Within r²SCAN, a vanadium dopant on a Si site next to a P dopant on a C site in 4H-silicon carbide (4H polytype, +1 charge state, Cs symmetry close to C_3v) is found to have a mean P–Si distance (defect P to 3 Si neighbours) of 2.164 Å and a total spin moment m$_{spin}$ of 1 Bohr magnetons.